First-principles data

Q: What does strained cells' stresses (r2SCAN) give for Cd3O2S (space group #9)?
A: The longitudinal elastic constant supplied to AMSET is 109 GPa.

Q: What does DFT-r2SCAN give for a (10-1)-oriented surface of Hf2N3Sc (space group #12)?
A: The vacuum work function is 1.9 eV.

Q: What does DFT-r2SCAN give for Ce2Tc (space group I4/mmm)?
A: The ΔE_f is -0.1 eV per atom.

Task: estimate the r2SCAN+rVV10 result for double perovskite strontium aluminum niobate.
Answer: theoretical E_g 3.5 eV